Crystal; Symmetry; Case; Functional; Result
CdCsBr3; Pm-3m, cubic; at the lattice parameters of CsPbBr3; r2SCAN; "Hill-averaged Poisson ratio 0.193; longitudinal sound speed in the polycrystalline material 2.147 km/s; v_t (polycrystal) 1.324 km/s; Debye temperature Θ_D from the average sound velocity 125.3 K"
WZrO5; C2, monoclinic; C2 ordering; r2SCAN+rVV10; E_f -2.9 eV/atom